DFT results

Crystal; Symmetry; Case; Method; Remark; Result
V3Co7; C2/m; (100) surface, 12.4 Å film; r2SCAN+rVV10; doubtful; WF 4.0 eV
Ca2N (calcium nitride); R-3m, no. 166; neutral nitrogen-site vacancy (V_{N}), N-rich case, periodic cell with 36 atoms; SOGGA; doubtful: it includes the strain energy of another functional's geometry; ΔEf 2.5 eV